First-principles data

## ZnCs₂SiTe₄ (space group Imm2)
r2SCAN+rVV10 results
V/N: 39.6 Å³ per atom

## Lu₂Se₂ClF (space group Cmcm)
rev-vdW-DF2 results
mass per unit volume: 6.48 g/cm^3

## half-Heusler MgLiSb
r2SCAN results
average electron effective mass: 0.31 mₑ

## thorium nitride chloride (space group P4/nmm)
Boltzmann equation in r2SCAN results
κl,avg at T = 300 K (r²SCAN): 7.95 W/m-K